At the PBE level, a (112̄0) slab of Hg (mercury) (P6/mmm) (11.2-Å-thick slab) shows a density of states N(E) averaged over approximately EF ± 0.2 eV of 0.175 states/eV per atom. According to PBE, the (001) surface of MnVO4 (P21/c) (9.8 Å film) has a density of states N(E) averaged over approximately EF ± 0.2 eV of 0.295 states/eV per atom, a spin polarization around the Fermi energy of 83.63 % and a largest atomic spin magnetic moment of 3.548 Bohr magnetons. At the LDA level, the (110) surface of HfZrC2 (P4/mmm) (7.0 Å film) (remark: doubtful: the k-mesh, or the interpolation on it, may be too coarse) shows a density of states N(E) averaged over approximately EF ± 0.2 eV of 0.192 states/eV per atom. At the AM05 level, a (001) slab of body-centered cubic potassium (7.8-Å-thick slab) (remark: doubtful) shows a density of states N(E) averaged over approximately EF ± 0.2 eV of 0.919 states/eV per atom.